HSE06 run on TiO2, slab model of the (001) surface, about 7 Å thick, with Hf for the outermost Ti finished: CBM depth below vacuum = 1.83 eV
LDA run on CdSnZnO3(010) [P2_1/m], 6.6 Å film finished: CBM depth below vacuum = 4.25 eV
LDA run on Pb4SnS5 [C2/m], (010) surface, 4.1 Å film finished: CBM depth below vacuum = 3.54 eV
HISS run on ordered W0.5Mo0.5Se0.5Te1.5, neutral Te vacancy (VTe) (site 1 of 3) in a sheet, 36-atom cell (remark: doubtful) finished: CBM depth below vacuum = 4.07 eV
HSE12 run on Ba2GaSnAs(010) [P2_1/m], 9.2 Å film finished: CBM depth below vacuum = 2.94 eV
LDA run on ordered WS1.4Se0.6, S-site Sb (SbS) (site 3 of 7) in a sheet, 1 in 14 finished: CBM depth below vacuum = 5.62 eV
AM05 run on ordered In0.5Ga0.5As(100) [P-4m2], 18.7 Å film finished: CBM depth below vacuum = 4.17 eV
PBEsol run on AcZnAsO(100) [P4/nmm], 8.3 Å film finished: CBM depth below vacuum = 2.71 eV
r2SCAN+D3(BJ) run on VAlO3 [P21/m], (100) surface, 9.8 Å film (remark: not the ground state) finished: CBM depth below vacuum = 4.10 eV
LDA run on ordered Sb2S0.5Se0.5Te2, neutral Te vacancy (VTe) (site 1 of 4) in a sheet, 20-atom cell (remark: doubtful) finished: CBM depth below vacuum = 4.53 eV
r2SCAN+D4 run on ordered In0.4Ga0.6As0.2Sb0.8(010) [Imm2], 4.4 Å film finished: CBM depth below vacuum = 4.18 eV
r2SCAN run on SrRu2O6 [P-31m], (10-11) surface, 6.8 Å film finished: CBM depth below vacuum = 4.61 eV
r2SCAN run on LiAuC2 [P-6m2], (11-20) surface, 13.1 Å film finished: CBM depth below vacuum = 4.72 eV
r2SCAN+D3(BJ) run on RhSeI [P2_1/m], two-dimensional (2D) nanosheet, 1 layer finished: CBM depth below vacuum = 4.17 eV
HISS run on Sb3AsSe6 [P2_1/m], two-dimensional (2D) nanosheet, 1 layer finished: CBM depth below vacuum = 4.19 eV
HSEsol run on Cs2AuH5 [I4mm], (100) surface, 12.4 Å film finished: CBM depth below vacuum = 1.29 eV
GAM run on BaTiO3(001) [C2/m], 6.0 Å film finished: CBM depth below vacuum = 1.95 eV [measured: BaTiO3 (P4mm): electron affinity = 3.82 eV]
HSE06 run on Cs2CeCl6 [Fm-3m], (111) surface, 12.2 Å film finished: CBM depth below vacuum = 4.44 eV
r2SCAN+D3(BJ)-ATM run on LiAuH2 [R-3m], (11-20) surface, 7.8 Å film finished: CBM depth below vacuum = 3.55 eV
TASK run on SrCaSn, (110) film, about 11 Å thick finished: CBM depth below vacuum = 1.81 eV
r2SCAN run on InBr3 [C2/m], two-dimensional (2D) nanosheet, 3 layers finished: CBM depth below vacuum = 4.29 eV
r2SCAN run on ordered PtS0.75Se1.25, Pt-site Bi (BiPt) (site 4 of 4) in a sheet, 12.5% Bi (remark: doubtful) finished: CBM depth below vacuum = 5.00 eV
HSE06 run on Ga3As2Sb(110) [Cmc2_1], 4.0 Å film finished: CBM depth below vacuum = 3.42 eV
TM run on SbS2 [C2/m], sheet, 4 layers finished: CBM depth below vacuum = 3.64 eV